Calculated properties

* Sr2AgAuNi2Si4 (No. 21): r2SCAN+rVV10 formation energy from the elements -0.42 eV atom⁻¹
* CaAl2C2 (calcium aluminum carbide) (No. 164): LDA (remark: doubtful: it includes the strain energy of another functional's geometry) formation energy from the elements -0.31 eV atom⁻¹
* HfNb3Se6 (hafnium niobium selenide) (No. 148): LDA formation energy from the elements -0.87 eV atom⁻¹
* GeSb2S4 (R-3m): LDA formation energy from the elements -0.32 eV atom⁻¹